InGaZnO4 with an amorphous structure, O atom (neighbours Ga at 1.88 Å (which has 4 O), Zn at 2.03 Å (4 O), In at 2.24 Å (5 O), In at 2.30 Å (5 O); 3.74 Å from the defect) at an O vacancy holding two H (charge +1; as H2; the missing O was bonded to 2 In and 1 Ga; nearest metals In at 2.1 Å, Ga at 2.3 Å, In at 3.0 Å, Ga at 3.7 Å and Ga at 3.8 Å) by HSE06 on r2SCAN geometries (remark: a learned potential made the glass; it may ionize in a larger cell; this form is never the stable one in HSE06) -> atomic s spin population ρ_s in the PAW sphere 0.008 electrons, spin-up minus spin-down p occupancy of the atom's PAW sphere 0.030 electrons